First-principles data

ScMgTi (P4/nmm) / r2SCAN meta-GGA / resistivity times mean free path along worst axis 40.6 ×10⁻¹⁶ Ω m²
PaCo3P (protactinium cobalt phosphide) (No. 107) / r2SCAN meta-GGA / resistivity times mean free path along worst axis 65.4 ×10⁻¹⁶ Ω m²
WMo14Cr intermetallic (No. 123) / r2SCAN meta-GGA / resistivity times mean free path along worst axis 10.9 ×10⁻¹⁶ Ω m² / spin polarisation of current -35 %
Hf3V8Mo intermetallic (No. 156) / r2SCAN meta-GGA / resistivity times mean free path along worst axis 15.8 ×10⁻¹⁶ Ω m²